Crystal	Symmetry	Method	Result
LaCuMgFeO6	Pc	r2SCAN+U	atomic volume 11.1 Å^3/atom
Mo2 N2 O6 Ra3	R-3m, rhombohedral	r²SCAN	shortest Mo–N distance 1.72 Å; shortest Mo–O distance 1.83 Å; shortest Ra–N distance 2.78 Å; shortest Ra–O distance 2.86 Å
Mg2AgAu3	C2/m	r²SCAN	ΔH$_f$ -0.37 eV/atom
Ba2MnTiO6	Fm-3m	r2SCAN+U	ΔE to next VB (same spin) 0.00 eV
Nb3Fe8Pt	P3m1	r²SCAN	Pt-projected spin moment magnitude from a calculation with spin-orbit coupling 0.23 Bohr magnetons; total spin magnetization with SOC 17.55 μB per formula unit
cesium rubidium actinium bromide Cs$_2$RbAcBr$_6$	P2$_1$/c, monoclinic	r2SCAN+rVV10	⟨q$_{Bader}$⟩(Cs) 0.86 e; ⟨q$_{Bader}$⟩(Rb) 0.84 e; ⟨q$_{Bader}$⟩(Ac) 2.16 e; ⟨q$_{Bader}$⟩(Br) -0.79 e
Mg-Ag-Al compound Mg$_5$Ag$_4$Al$_4$	I4/m, tetragonal	r²SCAN	ε$_2$ at 0.5 eV excluding the intraband (Drude) term 162; ε$_2$ at 0.75 eV excluding the intraband (Drude) term 98; ε$_2$ at 1 eV excluding the intraband (Drude) term 55; ε$_2$ at 1.25 eV excluding the intraband (Drude) term 36; ε$_2$ at 1.5 eV excluding the intraband (Drude) term 30; ε$_2$ at 2 eV excluding the intraband (Drude) term 21
zirconium ruthenium iridium boride ZrRu$_2$IrB	P4/mmm, tetragonal	r²SCAN	Fermi-level DOS including spin-orbit effects 0.27 per eV per atom; cohesive energy per atom with spin-orbit coupling (SOC) 6.70 eV/atom